DFT results

Task: estimate the hybrid DFT (HSE06) result for a (001)-oriented surface of indium(I) selenide (space group Cmcm, No. 63) (6.0 Å film).
Answer: work function φ 3.22 eV